Computed values

Within rev-vdW-DF2, CH3CHNCH3* → CH3CNCH3* + H* on the Al-terminated Ni2Al3(10-11) surface (remark: this method missed its lab check) is found to have a barrier height from the adsorbed reactant to the transition state of 0.57 eV and a transition-state energy relative to the gas-phase reactant of -1.73 eV.
Within harmonic transition-state theory on r2SCAN+rVV10//rev-vdW-DF2, the dissociative step O2* → 2 O* on the Ru(0001) slab precovered to 3.1 Me-amd nm⁻² (1.59 nm² cell, Me-amd: N,N'-dimethylacetamidinate) (remark: the same calculation in rev-vdW-DF2 missed its lab check on clean surfaces' barriers; any barrier to entering the layer is left out) is found to have a base-10 logarithm of the reaction probability per incident gas molecule at 300 °C, if not blocked by the layer of 0.0.
A Ga–Sn defect pair (Ga_Si–Sn_Si) in c-silicon (net spin 0 μB at charge +1 and 1 μB at charge 0) was studied in HSE (remark: one charge would lose its carrier to a band; such values missed their lab check), where its relaxation energy in charge state +1, from the equilibrium geometry of charge state 0 equals 0.04 eV, its mean number of phonons emitted (Huang–Rhys factor) on relaxing in charge state +1 from the charge 0 geometry equals 1.9, its ħΩ (charge +1, +1/0 configuration coordinate) equals 18 meV, its relaxation energy in charge state 0, from the equilibrium geometry of charge state +1 equals 0.09 eV, its mean number of phonons emitted (Huang–Rhys factor) on relaxing in charge state 0 from the charge +1 geometry equals 3.8 and its ħΩ (charge 0, +1/0 configuration coordinate) equals 23 meV.
Within harmonic transition-state theory on optB88-vdW//rev-vdW-DF2, the reaction Cu(hfac)2* + H* → Cu(hfac)* + Hhfac* on Al/Cu-terminated θ-CuAl2(101) (Hhfac: hexafluoroacetylacetone (enol), hfac: hexafluoroacetylacetonate) (remark: the same calculation in rev-vdW-DF2 missed its lab check on barriers; the barrier may be far too high, as the path may not begin at the reactant's lowest pose; only an estimate, as no saddle converged) is found to have a log₁₀(k_−1/s⁻¹), reverse step, per site with θ = 1 for each reacting adsorbate, T = 300 °C of -3.1.